Computed values

Q: What does harmonic transition-state theory on r²SCAN+rVV10//rev-vdW-DF2 give for the reaction W((CH3)3CN)(N(CH3)2)2* → W(N(CH3)2)2* + (CH3)3CN* on Si-terminated tetragonal WSi2(112) (remark: the same calculation in rev-vdW-DF2 missed its lab check on barriers)?
A: The log10 of the forward rate constant in s⁻¹ (200 °C) is 0.1, the log10 of the forward rate constant in s⁻¹ (300 °C) is 2.4, the log10 of the forward rate constant in s⁻¹ (400 °C) is 3.9 and the log10 of the backward rate constant in s⁻¹ (300 °C, per site at unit coverages) is -0.6.

Q: What does harmonic transition-state theory on RPBE//rev-vdW-DF2 give for the reaction chain-C6* → 2 CCC* on Al/Sc-terminated Al3Sc(111) (chain-C6: a chain of bare carbon atoms)?
A: The log10 of the forward rate constant in s⁻¹ (200 °C) is -2.9, the log10 of the forward rate constant in s⁻¹ (300 °C) is -0.1, the log10 of the forward rate constant in s⁻¹ (400 °C) is 1.8 and the log10 of the backward rate constant in s⁻¹ (300 °C, per site at unit coverages) is -0.3.

Task: estimate the harmonic transition-state theory on r²SCAN+rVV10//rev-vdW-DF2 result for the decomposition of surface-bound SiH3I to surface-bound SiH3 and iodine adatom on Cu(111) (remark: the same calculation in rev-vdW-DF2 missed its lab check on barriers).
Answer: log10 of the forward rate constant in s⁻¹ (200 °C) 12.1, log10 of the forward rate constant in s⁻¹ (300 °C) 12.2, log10 of the forward rate constant in s⁻¹ (400 °C) 12.2, log10 of the backward rate constant in s⁻¹ (300 °C, per site at unit coverages) 2.6 and log10 of the reaction probability per collision from the gas (300 °C) 0.0

Task: estimate the harmonic transition-state theory on rev-vdW-DF2 result for the surface reaction RhF_ad → Rh_ad + F_ad on B/Rh(111) (B precoverage 23.8 atoms nm⁻²) (slab area 1.01 × 10⁻¹⁴ cm² per cell) (remark: this method missed its lab check on clean surfaces' barriers; the surface itself rearranges; a bond is so stretched that an adsorbate may be little more than its pieces; the layer rearranges into a lower form than its reference; the layer has a lower arrangement that the search missed; the saddle has no imaginary mode on a rigid slab; counts from the reactant's rearranged layer).
Answer: log10 of the forward rate constant in s⁻¹ (200 °C) 10.7, log10 of the forward rate constant in s⁻¹ (300 °C) 11.0 and log10 of the forward rate constant in s⁻¹ (400 °C) 11.3